First-principles data

r²SCAN on HSE06 geometries gives substitutional Sc on the Al site neighboring the N self-interstitial (Sc(Al)–N(i)) in wurtzite AlN (charge +1, spin 1, about Cs symmetry, nucleus: Al with 4 N at 1.86 to 1.94 Å, 4.41 Å from the atom with the most spin) an e²qQ/h of ²⁷Al of -4.31 MHz and a net unpaired spin inside the atomic Voronoi polyhedron of 0.003 electrons.